Computed values

We ran r2SCAN meta-GGA on Nowotny–Juza CdLiP and found that its cell volume per atom is 19 Å³/atom.
We ran r2SCAN meta-GGA on tetragonal B2BaRh2 (space group I4/mmm) and found that its magnetic moment is 0.0 μB/atom.
When rhombohedral Mg2O8Pt3 (space group R-3m) is calculated with r2SCAN meta-GGA, the highest principal lattice thermal conductivity (LTC) at 300 K from an r2SCAN phonon BTE calculation is 26.20 W m⁻¹ K⁻¹, the phonon mean free path at 50% cumulative lattice thermal conductivity at 300 K (BTE, r2SCAN) is 77.5 nm, the average lattice thermal conductivity κ_L at 300 K without isotope scattering (Boltzmann transport equation, r2SCAN) is 21.53 W m⁻¹ K⁻¹ and the four-phonon scattering fraction for heat-carrying modes at 300 K from the Boltzmann transport equation with r2SCAN is 7 %.
We ran r2SCAN+rVV10 on tetragonal BaBi4Pb3 (space group P4/mmm) and found that its hyperbolic window width ΔE is 0.00 eV, its chroma √(a*² + b*²) is 3, its lightness index L* is 87, its a* (CIE 1976 L*a*b*) is -2, its b* (yellowness/blueness) is 2 and its smallest eigenvalue of the plasma frequency tensor is 4.45 eV.
When Ni4P (space group P-421c) is calculated with r2SCAN meta-GGA, the cell volume per atom is 11 Å³/atom.
When cubic AlHgLi2 (space group F-43m) is calculated with r2SCAN meta-GGA, the magnetic moment is 0.0 μB/atom.
We ran HSE06 hybrid DFT on CaCdGe2O6 (space group R3) and found that its magnetic moment is 0.0 μB/atom.
We ran the Bethe-Salpeter equation (on r2SCAN's bands) on trigonal BBeFO3Sn (space group P3) and found that its S_1 exciton binding energy (BSE) is 0.906 eV, its first bright exciton energy above S_1 is 0.000 meV, its E(first non-dark singlet) − E(S_1) is 0.000 meV, its total oscillator strength density of the lowest-lying bright exciton is 5.97 per nm³, its oscillator strength of the first bright exciton along its strongest polarization direction is 9.0 per nm³ and its singlet–triplet energy gap ΔE_ST is 968.8 meV.
When tetragonal Bi4Hg3PbRb2 (space group P4mm) is calculated with r2SCAN meta-GGA, the magnetic moment is 0.0 μB/atom.
When FeAuSe2 (space group I-42d) is calculated with r2SCAN meta-GGA, the hole effective mass in the heaviest direction is 0.89 m_e, the vertical energy spacing from the valence band edge to the next band below is 0.11 eV, the minimum CB to CB+1 separation ΔE_min around the CBM is 0.10 eV and the closest approach in energy of the top valence band to the next lower band around the VBM is 0.03 eV.
We ran r2SCAN+rVV10, for the best-conducting or the mean polarisation on hexagonal Hf2S (space group P63/mmc) and found that its lowest plasmon energy ħω_p (highest-conductivity or averaged polarization) is 19.81 eV.
When Hf3CBi (space group Cmcm) is calculated with r2SCAN, from the optical spectrum, the conduction-electron plasma energy is 3.24 eV.